According to LDA, wurtzite GaN co-doped with Mg (8.33% of cation sites) and Zr (8.33% of cation sites) (stress-free, one quasi-random Ga40Mg4Zr4N48 cell, uniform polarization reversal through the layered hexagonal structure) (remark: the same calculation in r2SCAN+rVV10 missed its lab check; real films switch at far lower fields) has a theoretical intrinsic coercivity from the steepest slope of the polarization-reversal path, forward of 30.6 MV/cm and an intrinsic coercive field for backward switching, from the steepest slope of the energy path of 29.0 MV/cm.
At the LDA level, wurtzite Al₀.₇₅Sc₀.₂₅N doped with 8.33% La on the cation sites ((0001) film at +1% biaxial strain, one quasi-random Al32Sc12La4N48 cell, uniform polarization reversal through the layered hexagonal structure) (remark: the same calculation in r2SCAN+rVV10 missed its lab check; real films switch at far lower fields) shows a theoretical intrinsic coercivity from the steepest slope of the polarization-reversal path, forward of 22.3 MV/cm and an intrinsic coercive field for backward switching, from the steepest slope of the energy path of 21.2 MV/cm.
According to PBEsol, wurtzite GaN doped with 41.7% Gd on the cation sites (stress-free, one quasi-random Ga28Gd20N48 cell, uniform polarization reversal through the layered hexagonal structure) (remark: the same calculation in r2SCAN+rVV10 missed its lab check; real films switch at far lower fields) has a theoretical intrinsic coercivity from the steepest slope of the polarization-reversal path, forward of 21.9 MV/cm and an intrinsic coercive field for backward switching, from the steepest slope of the energy path of 23.6 MV/cm.
At the r²SCAN level, Ti-substituted Pca2₁ HfO₂, 9.38% of cation sites (stress-free, one quasi-random Hf29Ti3O64 cell, uniform polarization reversal with the polar and spacer layers swapping roles) (remark: the same calculation in r2SCAN+rVV10 missed its lab check; real films switch at far lower fields) shows a theoretical intrinsic coercivity from the steepest slope of the polarization-reversal path, forward of 15.2 MV/cm and an intrinsic coercive field for backward switching, from the steepest slope of the energy path of 15.1 MV/cm.
At the LDA level, polar orthorhombic (Pca21) HfO2 with Y on 3.12% of the cation sites and Ta on 3.12% of the cation sites (stress-free, one quasi-random Hf30YTaO64 cell, uniform polarization reversal through the tetragonal structure) (remark: the same calculation in r2SCAN+rVV10 missed its lab check; real films switch at far lower fields) shows a theoretical intrinsic coercivity from the steepest slope of the polarization-reversal path, forward of 18.0 MV/cm and an intrinsic coercive field for backward switching, from the steepest slope of the energy path of 18.1 MV/cm.
According to PBEsol, polar orthorhombic Hf₀.₅Zr₀.₅O₂ (space group 29) with cation-site Ga at 6.25% and compensating O vacancies on 1.56% of the O sublattice ((111) film at -1% biaxial strain, one quasi-random Hf15Zr15Ga2O63 cell, uniform polarization reversal with the polar and spacer layers swapping roles) (remark: the same calculation in r2SCAN+rVV10 missed its lab check; real films switch at far lower fields) has a theoretical intrinsic coercivity from the steepest slope of the polarization-reversal path, forward of 6.2 MV/cm and an intrinsic coercive field for backward switching, from the steepest slope of the energy path of 5.8 MV/cm.
At the LDA level, polar orthorhombic (Pca21) Hf0.5Zr0.5O2 with Al on 12.5% of the cation sites, Ce on 6.25% of the cation sites and compensating vacancies on 3.12% of the O sites (stress-free, one quasi-random Hf13Zr13Al4Ce2O62 cell, uniform polarization reversal with oxygen crossing the cation planes, through Pbcm) (remark: the same calculation in r2SCAN+rVV10 missed its lab check; real films switch at far lower fields) shows a theoretical intrinsic coercivity from the steepest slope of the polarization-reversal path, forward of 17.2 MV/cm and an intrinsic coercive field for backward switching, from the steepest slope of the energy path of 16.9 MV/cm.
At the LDA level, GaN (wurtzite), Hf content 12.5% of cation sites, compensating cation vacancies 4.17% of cation sites (stress-free, one quasi-random Ga40Hf6N48 cell, uniform polarization reversal through the layered hexagonal structure) (remark: the same calculation in r2SCAN+rVV10 missed its lab check; real films switch at far lower fields) shows a theoretical intrinsic coercivity from the steepest slope of the polarization-reversal path, forward of 26.8 MV/cm and an intrinsic coercive field for backward switching, from the steepest slope of the energy path of 27.0 MV/cm.
According to LDA, Si-substituted Pca2₁ ZrO₂, 6.25% of cation sites (stress-free, one quasi-random Zr30Si2O64 cell, uniform polarization reversal with oxygen crossing the cation planes, through Pbcm) (remark: the same calculation in r2SCAN+rVV10 missed its lab check; real films switch at far lower fields) has a theoretical intrinsic coercivity from the steepest slope of the polarization-reversal path, forward of 16.7 MV/cm and an intrinsic coercive field for backward switching, from the steepest slope of the energy path of 16.6 MV/cm.
At the LDA level, orthorhombic Pca2₁ Hf₀.₅Zr₀.₅O₂ ((111) film at +2% biaxial strain, one quasi-random Hf16Zr16O64 cell, uniform polarization reversal through the tetragonal structure) (remark: the same calculation in r2SCAN+rVV10 missed its lab check; real films switch at far lower fields) shows a theoretical intrinsic coercivity from the steepest slope of the polarization-reversal path, forward of 11.6 MV/cm and an intrinsic coercive field for backward switching, from the steepest slope of the energy path of 10.8 MV/cm.
At the LDA level, polar orthorhombic (Pca2_1) ZrO₂, V on 12.5% of cation sites, compensating cation vacancies on 3.12% of cation sites (stress-free, one quasi-random Zr27V4O64 cell, uniform polarization reversal with oxygen crossing the cation planes, through Pbcm) (remark: the same calculation in r2SCAN+rVV10 missed its lab check; real films switch at far lower fields) shows a theoretical intrinsic coercivity from the steepest slope of the polarization-reversal path, forward of 18.0 MV/cm and an intrinsic coercive field for backward switching, from the steepest slope of the energy path of 30.8 MV/cm.
According to r²SCAN, polar orthorhombic (Pca21) Hf0.5Zr0.5O2 with Ce on 9.38% of the cation sites (stress-free, one quasi-random Zr15Hf14Ce3O64 cell, uniform polarization reversal with the polar and spacer layers swapping roles) (remark: the same calculation in r2SCAN+rVV10 missed its lab check; another path to the same state is lower; real films switch at far lower fields) has a theoretical intrinsic coercivity from the steepest slope of the polarization-reversal path, forward of 11.4 MV/cm and an intrinsic coercive field for backward switching, from the steepest slope of the energy path of 11.4 MV/cm.
At the r2SCAN+rVV10 level, wurtzite GaN doped with 25% La on the cation sites (stress-free, one quasi-random Ga36La12N48 cell, uniform polarization reversal through the layered hexagonal structure) (remark: this method missed its lab check; real films switch at far lower fields) shows a theoretical intrinsic coercivity from the steepest slope of the polarization-reversal path, forward of 34.6 MV/cm and an intrinsic coercive field for backward switching, from the steepest slope of the energy path of 33.5 MV/cm.
At the r2SCAN+rVV10 level, polar orthorhombic ZrO₂ (space group 29) with cation-site Sm at 6.25% and compensating O vacancies on 1.56% of the O sublattice (stress-free, one quasi-random Zr30Sm2O63 cell, uniform polarization reversal with the polar and spacer layers swapping roles) (remark: this method missed its lab check; real films switch at far lower fields) shows a theoretical intrinsic coercivity from the steepest slope of the polarization-reversal path, forward of 7.8 MV/cm and an intrinsic coercive field for backward switching, from the steepest slope of the energy path of 4.6 MV/cm.
At the LDA level, wurtzite Zn0.67Mg0.33O with uncompensated vacancies on 6.25% of the O sites (stress-free, one quasi-random Zn32Mg16O45 cell, uniform polarization reversal through the layered hexagonal structure) (remark: the same calculation in r2SCAN+rVV10 missed its lab check; real films switch at far lower fields) shows a theoretical intrinsic coercivity from the steepest slope of the polarization-reversal path, forward of 12.2 MV/cm and an intrinsic coercive field for backward switching, from the steepest slope of the energy path of 12.4 MV/cm.
At the LDA level, Ti-substituted Pca2₁ Hf₀.₅Zr₀.₅O₂, 6.25% of cation sites ((001) film at -2% biaxial strain, one quasi-random Hf15Zr15Ti2O64 cell, uniform polarization reversal with the polar and spacer layers swapping roles) (remark: the same calculation in r2SCAN+rVV10 missed its lab check; real films switch at far lower fields) shows a theoretical intrinsic coercivity from the steepest slope of the polarization-reversal path, forward of 15.1 MV/cm and an intrinsic coercive field for backward switching, from the steepest slope of the energy path of 15.4 MV/cm.
At the LDA level, Zr-doped o-HfO₂ (Pca2₁) at 75% of the cation sites, with the dopants layered in successive adjacent cation planes perpendicular to b (stress-free, Zr24Hf8O64 cell, uniform polarization reversal with oxygen crossing the cation planes, through Pbcm) (remark: the same calculation in r2SCAN+rVV10 missed its lab check; real films switch at far lower fields) shows a theoretical intrinsic coercivity from the steepest slope of the polarization-reversal path, forward of 15.3 MV/cm and an intrinsic coercive field for backward switching, from the steepest slope of the energy path of 15.3 MV/cm.
According to LDA, Y-doped polar orthorhombic (Pca2_1) HfO₂ with Y on 6.25% of cation sites, compensating vacancies on 1.56% and uncompensated vacancies on 1.56% of the O sites (stress-free, one quasi-random Hf30Y2O62 cell, uniform polarization reversal with oxygen crossing the cation planes, through Pbcm) (remark: the same calculation in r2SCAN+rVV10 missed its lab check; real films switch at far lower fields) has a theoretical intrinsic coercivity from the steepest slope of the polarization-reversal path, forward of 19.1 MV/cm and an intrinsic coercive field for backward switching, from the steepest slope of the energy path of 17.5 MV/cm.
At the r2SCAN+rVV10 level, polar orthorhombic (Pca21) ZrO₂ with Y on 12.5% of the cation sites and Ta on 12.5% of the cation sites (stress-free, one quasi-random Zr24Y4Ta4O64 cell, uniform polarization reversal with oxygen crossing the cation planes, through Pbcm) (remark: this method missed its lab check; real films switch at far lower fields) shows a theoretical intrinsic coercivity from the steepest slope of the polarization-reversal path, forward of 13.9 MV/cm and an intrinsic coercive field for backward switching, from the steepest slope of the energy path of 14.6 MV/cm.
At the LDA level, polar orthorhombic HfO₂ (space group 29) with cation-site Ca at 3.12% and compensating O vacancies on 1.56% of the O sublattice ((111) film at -3% biaxial strain, one quasi-random Hf31CaO63 cell, uniform polarization reversal with the polar and spacer layers swapping roles) (remark: the same calculation in r2SCAN+rVV10 missed its lab check; real films switch at far lower fields) shows a theoretical intrinsic coercivity from the steepest slope of the polarization-reversal path, forward of 10.4 MV/cm and an intrinsic coercive field for backward switching, from the steepest slope of the energy path of 6.5 MV/cm.
According to r2SCAN+rVV10, polar orthorhombic (Pca21) HfO2 ((111) film at -1% biaxial strain, uniform polarization reversal with the polar and spacer layers swapping roles) (remark: this method missed its lab check; another path to the same state is lower; real films switch at far lower fields) has a theoretical intrinsic coercivity from the steepest slope of the polarization-reversal path, forward of 16.5 MV/cm and an intrinsic coercive field for backward switching, from the steepest slope of the energy path of 16.5 MV/cm.
At the r2SCAN+rVV10 level, polar orthorhombic (Pca21) Hf0.5Zr0.5O2 with Ge on 6.25% of the cation sites ((111) film at 0% biaxial strain, one quasi-random Hf15Zr15Ge2O64 cell, uniform polarization reversal through the tetragonal structure) (remark: this method missed its lab check; real films switch at far lower fields) shows a theoretical intrinsic coercivity from the steepest slope of the polarization-reversal path, forward of 8.2 MV/cm and an intrinsic coercive field for backward switching, from the steepest slope of the energy path of 8.9 MV/cm.
At the PBEsol level, polar orthorhombic (Pca21) Hf0.5Zr0.5O2 with La on 3.12% of the cation sites, Al on 3.12% of the cation sites and compensating vacancies on 1.56% of the O sites (stress-free, one quasi-random Hf15Zr15LaAlO63 cell, uniform polarization reversal with oxygen crossing the cation planes, through Pbcm) (remark: the same calculation in r2SCAN+rVV10 missed its lab check; real films switch at far lower fields) shows a theoretical intrinsic coercivity from the steepest slope of the polarization-reversal path, forward of 17.2 MV/cm and an intrinsic coercive field for backward switching, from the steepest slope of the energy path of 15.2 MV/cm.
At the LDA level, Sc-doped polar orthorhombic (Pca2_1) HfO₂ with Sc on 6.25% of cation sites, compensating vacancies on 1.56% and uncompensated vacancies on 3.12% of the O sites (stress-free, one quasi-random Hf30Sc2O61 cell, uniform polarization reversal through the tetragonal structure) (remark: the same calculation in r2SCAN+rVV10 missed its lab check; real films switch at far lower fields) shows a theoretical intrinsic coercivity from the steepest slope of the polarization-reversal path, forward of 15.5 MV/cm and an intrinsic coercive field for backward switching, from the steepest slope of the energy path of 12.8 MV/cm.